| Crystal | Space group | Case | measured | Theory | Remark | E_vac − E_CBM [eV] |
|---|---|---|---|---|---|---|
| CdZnSeTe | R3m | (11-20) surface, 4.3 Å film | - | PBEsol | - | 3.48 |
| wurtzite CdSe | P63mc | (10-10) surface, 11.2 Å film | CdSe (hexagonal, P63mc): electron affinity 4.95 eV | rSCAN | - | 4.42 |
| gallium(II) selenide | C2/m, No. 12 | ultrathin sheet, 3 layers | GaSe (phase not stated): electron affinity 3.35 eV | LDA | - | 4.28 |
| ordered InTe0.5Se0.5 | - | P at the Te position (P_Te) in a sheet, 11.1% P | - | PBE | doubtful | 5.17 |
| chalcopyrite copper aluminum telluride (110) | - | 8.5 Å film | - | PBEsol | - | 4.20 |
| cubic aluminum antimonide (110) | - | 6.5 Å film | electron affinity 3.65 eV (single crystal, (110) face, photoelectric threshold minus gap) | HSE06 | - | 4.95 |
| Bi2OS2 | - | sheet | - | LAK | - | 3.88 |
| coloradoite (mercuric telluride) | - | (110) surface plane, 11.5 Å film | HgTe (F-43m): electron affinity 5.5 eV | r2SCAN+D3(BJ) | - | 4.30 |
| rock-salt ScN | Fm-3m | (001) surface, 6.8 Å film | - | r2SCAN | - | 3.08 |
| brookite titania (010) | Pbca, No. 61 | 13.8 Å film | TiO2 (rutile, P42/mnm): electron affinity 4 eV (single crystal, vacuum-reduced n-type, derived using Au work function 4.9 eV, Au Schottky barrier height) | LDA | - | 5.85 |
| Al2TeSe | - | sheet | - | PBEsol+D3(BJ) | doubtful | 3.72 |
| SbBiSeTe2 | R3m, No. 160 | ultrathin sheet, 3 layers | - | r2SCAN+D3(BJ) | doubtful | 4.38 |